DFT results

Task: estimate the TPSS result for orthorhombic GaAlPSb (Pmm2) (uniaxially strained by -3.6% along [010]).
Answer: energy relative to the unstrained structure 11.38 meV per atom and uniaxial stress σ (positive in tension) -4.041 GPa

Task: estimate the TPSS result for MgAl2O4 spinel (Fd-3m) (-3% biaxial strain in the (001) plane).
Answer: energy relative to the unstrained structure 14.71 meV per atom and average of the two in-plane principal stresses (tension taken as positive) -8.247 GPa

Q: What does MEAM (force field) give for B11 ZrAg (P4/nmm) (uniaxially strained by +1.2% along [110])?
A: The energy relative to the unstrained structure is 1.159 meV per atom and the uniaxial stress σ (positive in tension) is 1.541 GPa.

Task: estimate the DFT-r2SCAN result for trigonal Al₃NP₂ (P3m1) (biaxial ε∥ = -1.6%, (112̄0) plane).
Answer: energy relative to the unstrained structure 6.396 meV per atom and average of the two in-plane principal stresses (tension taken as positive) -3.798 GPa

Q: What does DFT-PBE give for hexagonal indium(III) nitride (biaxial ε∥ = +1.5%, (0001) plane)?
A: The energy relative to the unstrained structure is 5.201 meV per atom and the average of the two in-plane principal stresses (tension taken as positive) is 3.338 GPa.

Q: What does PET-OMAD-S (machine-learned potential) give for ScGaN2 (R-3m) (-1% biaxial strain in the (0001) plane)?
A: The energy relative to the unstrained structure is 3.377 meV per atom and the average of the two in-plane principal stresses (tension taken as positive) is -5.314 GPa.

Q: What does PET-OMat-S+D3(BJ) (machine-learned potential) give for cubic zinc(II) oxide (F4̄3m) (ε_biax = +2.4% in the (001) plane, all other strains zero)?
A: The energy relative to the unstrained structure is 11.84 meV per atom and the average of the two in-plane principal stresses (tension taken as positive) is 6.180 GPa.

Q: What does SCAN give for tetragonal potassium tetrabromopalladate (P4/mmm) (uniaxially strained by +3% along [001])?
A: The energy relative to the unstrained structure is 1.517 meV per atom and the uniaxial stress σ (positive in tension) is 0.536 GPa.